Calculated properties

According to r²SCAN+rVV10, EuSe$_4$Y$_2$ (space group No. 62) has a mean Bader basin volume (Eu) of 20.9 Å³, a mean Bader basin volume (Y) of 15.1 Å³ and a mean Bader basin volume (Se) of 34.4 Å³.